Within DFT (LDA), tetragonal GaIn3Te4 in I422 (remark: without LO-TO splitting) is found to have a highest optical phonon frequency at Γ of 187 cm-1.
tetragonal AuPd6Mg in P4/mmm was studied in EAM (force field) (remark: without LO-TO splitting), where its highest optical phonon frequency at Γ equals 335 cm-1.
rhombohedral Li7AgO4 in R-3m was studied in MACE-MPA-0 (machine-learned potential) (remark: without LO-TO splitting), where its highest optical phonon frequency at Γ equals 796 cm-1.
Within PBE+D3(BJ), rhombohedral Ga2TeSe in R3m (pressure: 8 GPa) (remark: without LO-TO splitting) is found to have a highest optical phonon frequency at Γ of 330 cm-1.
Within DFT-PBEsol, hexagonal MnSe in P6_3/mmc (-0.5% axial strain in the [0001] direction) (remark: without LO-TO splitting) is found to have a highest optical phonon frequency at Γ of 194 cm-1.
Within MACE-MPA-0 (machine-learned potential), W2CoAg in Pmmm (remark: without LO-TO splitting) is found to have a highest optical phonon frequency at Γ of 192 cm-1.
rhombohedral PbSi3 in R3m (cell parameters taken from SnSi3) was studied in DFT-PBEsol (remark: without LO-TO splitting), where its highest optical phonon frequency at Γ equals 473 cm-1.
orthorhombic MoW3O12 in Pmm2 was studied in MACE-MPA-0 (machine-learned potential) (remark: without LO-TO splitting), where its highest optical phonon frequency at Γ equals 973 cm-1.
tetragonal Ga2AsSb in P-4m2 (cell parameters taken from In2AsSb) was studied in DFT-PBEsol (remark: without LO-TO splitting), where its highest optical phonon frequency at Γ equals 177 cm-1.
Within PET-MAD-S 1.6+D3(BJ) (machine-learned potential), HfSSe in P3m1 (+1.5% shear strain between [1-100] and [11-20]) (remark: without LO-TO splitting) is found to have a highest optical phonon frequency at Γ of 302 cm-1.
Within MACE-MPA-0 (machine-learned potential), a sheet of KI (remark: without LO-TO splitting) is found to have a highest optical phonon frequency at Γ of 110 cm-1.
orthorhombic TiSiO4 in Cmmm (+3% (001) biaxial strain, out-of-plane dimension fixed) was studied in rigid-ion Morse (force field) (remark: without LO-TO splitting), where its highest optical phonon frequency at Γ equals 886 cm-1.